Computed values

compound  case  functional  remark  result
clean (100)-oriented tungsten surface  one impact of a neutral 8 eV He atom, incident along the normal, on a line that passes 1.18 Å from W at the top and 1.37 Å from W 1.5 Å below the top, slab at 0 K, at the moment of the greatest force on the projectile  DFT (r2SCAN)  not checked against measurements; one trajectory, not a mean  potential energy (relative to the slab at rest and the projectile far away) 6.56 eV
zinc blende Ga0.75Sc0.25N with Gd on 16.7% of the cation sites  stress-free, one quasi-random Ga28Sc12Gd8N48 cell  HSE06 on r2SCAN+rVV10 geometries  this method missed its lab check; 4f levels left out  theoretical band gap (counting any defect levels) 3.2 eV
a-InGaZnO (In:Ga:Zn = 2:1:1)  O atom (bonded to 4 In; 3.42 Å from the defect) at an O vacancy (charge 0; the missing O was bonded to 3 In and 1 Ga; nearest metals In at 1.8 Å, Ga at 1.9 Å, In at 2.6 Å, In at 3.4 Å and In at 3.6 Å)  HSE06 on r2SCAN geometries  such values missed their lab check; a learned potential made the glass  quadrupole coupling C_Q of ¹⁷O 3.70 MHz
dissociative ionization of gas-phase SbH2(NH2) by electron impact to give SbH(NH2)⁺ + H + 2e⁻  -  PBE0-D3(BJ)//ωB97X-D3(BJ)  not checked against measurements  thermochemical threshold energy at 0 K 9.88 eV